## Nb6VW2 (C2/m, #12)
DFT-r2SCAN results
permittivity at 633 nm (ε1): -3.4
permittivity at 633 nm (ε2): 24

## Cu2Mn3Sn(PO4)6 (P1, #1)
r2SCAN+U results
calculated least direct gap: 0.60 eV
calculated band gap with spin-orbit coupling: 0.60 eV

## Ir5Zn2SiB2 (P4/mbm, #127)
DFT-r2SCAN results
field gradient Vzz (Zn): 3.26 ×10²¹ V/m²
field gradient's asymmetry (Zn): 0.52
quadrupole coupling size (Zn): 9.61 MHz
highest NQR line (Zn): 2.75 MHz
field gradient Vzz (Si): 3.15 ×10²¹ V/m²
field gradient's asymmetry (Si): 0.00

## Cs2P2S6 (Immm, #71)
r2SCAN+rVV10 results
electron mass (along c): 0.79 m_e
electron mass (along a): 1.1 m_e
electron mass (along b): 4.6 m_e